DFT results

Crystal; Space group; Case; Theory; Remark; Electronic density of states near the Fermi level (within about 0.2 eV) [states/eV per atom]; Spin polarization near the Fermi level [%]; Largest local spin magnetic moment μ_spin [Bohr magnetons]
Fe₁₃Si₂; #12; (001) facet, 14.0 Å film; GGA-PBEsol; -; 0.907; -18.59; 2.818
Mn₃Ir; #221; (111) facet, 8.2 Å film; HSE; doubtful: the run may have ended in a false, metastable or unconverged electronic or spin state; 0.409; 23.30; 3.822